| Formula | Space group | System | Method | Remark | Work function φ [eV] |
|---|---|---|---|---|---|
| SrCuCrAs2 | I-4m2, tetragonal | (100) slab, 4.0 Å film | GGA-PBEsol | - | 4.24 |
| Nb4CrSi3 | - | (101) slab, about 9 Å thick, with Ta for the outermost Nb | WC | - | 4.06 |
| MgIn2Ga2 | P4/mbm | (100) surface, 3.6 Å film | r²SCAN | doubtful | 3.79 |
| CaPdZn2Ge | Imm2, orthorhombic | (100) slab, 4.1 Å film | TASK | - | 3.62 |